Y2VAsO8 (space group I-4m2) by PBEsol => volume 13.1 Å³ per atom
SrMgZrPt2 (space group I-4m2) by PBEsol => energy of formation -0.76 eV per atom
rock-salt TaC (space group Fm-3m), -1.5% biaxial strain in the (110) plane by PET-OMat-S (machine-learned potential) => energy relative to the unstrained cell 9.722 meV/atom, mean in-plane stress, positive in tension -9.473 GPa
PbCd4S4Se (space group R3m) by optB86b-vdW => calculated smallest direct gap 1.118 eV
InAcF6 (space group R-3m), pressurized to 8 GPa by r2SCAN => volume 13.2 Å³ per atom
LiSrSb (space group P63/mmc) by HSE06+BSE => median energy of the optical transitions 3.006 eV
FeNaO6I (space group P312) by r2SCAN => hole mass (harmonic mean over directions) 2.541 m_e, largest spin moment on one atom 1.732 μB
Bi2YLa (space group R-3m), +1% (10-10) biaxial strain, out-of-plane dimension fixed by r2SCAN => density of states within about 0.2 eV of the Fermi level 0.101 states/eV per atom, energy relative to the unstrained cell 2.624 meV/atom, mean in-plane stress, positive in tension 1.216 GPa
BeSe (beryllium selenide) (space group P42/mnm) by mTASK => calculated smallest direct gap 5.168 eV [experimental value: BeSe (zincblende, F-43m): smallest direct gap = 5.5 eV (direct gap at zone centre)]
SiO2 (silica) (space group C2221), pressurized to 2 GPa by DD-r2SCANH => calculated band gap 10.42 eV [experimental value: SiO2 (hexagonal, P3121) at ambient pressure: band gap = 8.9 eV (direct)]
Ba2LaAsO6 (space group Fm-3m) by SOGGA => Poisson's ratio (Hill average) 0.307, longitudinal speed of sound in a polycrystal 5.822 km/s, transverse speed of sound in a polycrystal 3.074 km/s, elastic Debye temperature 418.9 K
PbCaSO6 (space group P312) by LDA => bulk modulus 117 GPa
Nb2O5 (niobium(V) oxide) (space group P21/m) by r2SCAN+D3(BJ) => energy of formation -2.83 eV per atom [experimental value: Nb2O5 (phase not stated): formation enthalpy = -1905 kJ/mol (298 K)]
CN (space group Pnnm), ε_[010] = +0.5%, uniaxial by PBEsol => lowest optical phonon at the zone centre (negative if imaginary) 292.1 cm⁻¹
Co2CuAl (space group Fm-3m) by HSEsol (remark: doubtful) => shear modulus (Hill average) 69.18 GPa, Young's modulus (Hill average) 174.8 GPa, elastic constant C11 172.7 GPa, elastic constant C12 98.47 GPa, elastic constant C44 104.9 GPa, Poisson's ratio (Hill average) 0.264
Ga3AuCa2 (space group Cm) by HSE06 => density of states within about 0.2 eV of the Fermi level 0.328 states/eV per atom, shear modulus (Hill average) 37.03 GPa, Young's modulus (Hill average) 91.94 GPa, Poisson's ratio (Hill average) 0.241, longitudinal speed of sound in a polycrystal 4.166 km/s, transverse speed of sound in a polycrystal 2.433 km/s